First-principles data

formula  space group  case  method  remark  result
niobium nitride (NbN)  P-6m2  dissolved Ag, chemical potentials bounded by the elemental phases or spontaneous vacancy formation, competing compounds not considered  RPBE on r2SCAN geometries  the same calculation in r2SCAN missed its lab check; this route is in doubt  activation energy for N-vacancy-mediated diffusion at equilibrium under Nb-rich conditions, referenced to the most stable site 7.79 eV; equilibrium E_a for N-vacancy-assisted diffusion from the ground-state site, N-rich 13.52 eV
monoclinic hafnium oxide  P21/c  Nb–Al complex (Nb_Hf–Al_Hf), charge +1, spin 1/2, about C1 symmetry, nucleus: Hf with 7 O at 2.03 to 2.32 Å, 2.32 Å from the atom with the most spin  r2SCAN on HSE06 geometries  a lower, rearranged state exists; the isotropic part lacks core polarization  ¹⁷⁷Hf isotropic hyperfine parameter a_iso -13.9 MHz; axial part (A∥ − A_iso)/2 of the ¹⁷⁷Hf hyperfine tensor -0.74 MHz
cyclo[C(CHCH)CCCHCH] adsorbed on Al-terminated NiAl(100)  -  -  rev-vdW-DF2  -  minimum adsorbate–surface C–Al distance 2.02 angstrom; longest carbon-carbon bond length in the adsorbate 1.50 angstrom
monoclinic ZrO2  P21/c  Ag on Zr's site, charge +2, spin 1/2, about C1 symmetry, nucleus: O with 3 Zr at 2.17 to 2.24 Å, with the most spin  DFT-HSE06  a lower, rearranged state exists  integrated p spin density inside the atomic PAW sphere 0.658 electrons
ordered In0.25Al0.75As  P-43m  substitutional I impurity at the As site (I_As), ordered alloy  r2SCAN with HSE06 band edges  a charge may not be stable; such peaks were too low in GaN  peak photon energy emitted if hole capture by the +1 charge state is radiative 1.15 eV
ionization equilibrium [Au(C3H3O4)(OH)]⁻ ⇌ H⁺ + [Au(C3H2O4)(OH)]²⁻ in water  -  ligand, in any protonation state: malonate  ωB97M-V/C-PCM//B3LYP-D4 with no outer waters and a literature proton hydration energy  the same calculation in ωB97M-V/SMD missed its lab check  acid ionization constant (pK_a) at 25 °C 11.7
gaseous Te(OH)(OMe)  -  name: hydroxo(methoxo)tellurium  binary-encounter-Bethe (BEB) theory on G0W0 levels//ωB97X-D3(BJ)  not checked against measurements  70 eV total electron ionisation (EI) cross-section 11.9 Å²; 100 eV total electron ionisation (EI) cross-section 11.5 Å²; 200 eV total electron ionisation (EI) cross-section 9.19 Å²; 500 eV total electron ionisation (EI) cross-section 5.42 Å²; 1000 eV total electron ionisation (EI) cross-section 3.29 Å²
carbon-doped AlAs (F-43m) with a dopant concentration of 6.8×10²⁰ atoms/cm³ (3.12% of the aluminum replaced)  -  periodically repeated neutral dopants, lattice constants fixed at the undoped r2SCAN values, no SOC  DFT-r2SCAN  not checked against measurements  projection of the CBM state onto C 4.8 %; conduction band edge spin splitting (minority minus majority) 0.023 eV
CuAl  C2/m  interstitial Cl, having pushed one Cu off its site, cell with β = 125°  LAK + defect scattering theory  not checked against measurements; less reliable, as a host atom has left its site  direction-averaged residual resistivity per atomic percent in the dilute limit 26.3 μΩ cm per at.%
(101)-oriented alpha-cristobalite SiO2 with 4.9 Q3 Si-OH surface sites per nm²  -  band of the umbrella of CH3 bonded to Al (3 modes per cell) at the reacting site after the step O-SiMe3* + [AlMe2(OiPr)]2 → O-Al2Me3(OiPr)2* + SiMe4 (earlier: SiMe3(NMe2) binds at O-H and loses NMe2 as HNMe2), 1.6 nm² surface cell  DFT-PBEsol  not checked against measurements; the product may have lower forms; rough, from few k-points  IR intensity per cell summed over both in-plane directions 100 km/mol
amorphous oxide of In and Ga in the atomic ratio 1:2  -  O atom (bonded to 3 Ga; 3.86 Å from the defect) at an O vacancy (charge +2; the missing O was bonded to 1 In and 2 Ga; nearest metals In at 2.1 Å, Ga at 2.2 Å, Ga at 2.4 Å, Ga at 3.0 Å and Ga at 3.7 Å)  DFT-r2SCAN  such values missed their lab check; a learned potential made the glass; includes a lasting rearrangement of the glass  C_Q (e²qQ/h) of ¹⁷O 5.67 MHz; asymmetry parameter of the nuclear quadrupole interaction 0.44
0.5 ML O(3-fold hollow)/Mo(110)-(2×1)  -  Cl atom (in Cl4W; bonded to W, and to Mo of the surface) of reacted WCl5 (split into Cl4W (on Mo and O) and Cl (on Mo)), areal coverage of 0.89 per square nanometer  r2SCAN on r2SCAN+rVV10 geometries  other products may be lower  ground-state Bader charge of Cl -0.53 e; Bader charge of Cl with the core hole (hole charge included) -0.01 e; change in adsorbate Bader electron population from the ground state to the core-hole state (overestimates electron transfer) 0.72